At the r2SCAN+rVV10 level, a (001) slab of Ba2ScRuAsO3 (No. 129) shows an E_surf of 0.7 J/m^2.
At the DFT (r2SCAN) level, a (201) slab of RuSeS (No. 198) shows an E_surf of 1.4 J/m^2.
At the r2SCAN+rVV10 level, a (021) slab of montroydite (HgO) shows an E_surf of 0.5 J/m^2.
At the DFT (r2SCAN) level, a (001) slab of Tl2Mg12Cd4InAlSe18 (No. 6) shows an E_surf of 0.2 J/m^2.
At the r2SCAN+rVV10 level, a (20-1) slab of Tl2ThTe3 (No. 11) shows an E_surf of 0.3 J/m^2.
According to DFT (r2SCAN), a (20-1) slab of CaAg5BeAl5Te12 (No. 5) has an E_surf of 0.3 J/m^2.
According to DFT (r2SCAN), a (001) slab of La8Pd9Se12 (No. 122) has an E_surf of 0.5 J/m^2.
According to DFT (r2SCAN), a (10-10) slab of Al35NbN36 (No. 156) has an E_surf of 2.2 J/m^2.
According to DFT (r2SCAN), a (111) slab of D022 TaNi3 (NSP calculation) has an E_surf of 2.8 J/m^2.
At the DFT (r2SCAN) level, a (-213) slab of Ca3V12O29(BO3) (No. 1) (remark: may be polar) shows an E_surf of 0.6 J/m^2.
According to r2SCAN+rVV10, a (310) slab of MgV2O4(OH)4 (No. 5) has an E_surf of 0.5 J/m^2.
At the DFT (r2SCAN) level, a (10-10) slab of HP-Bi2O3 shows an E_surf of 0.4 J/m^2.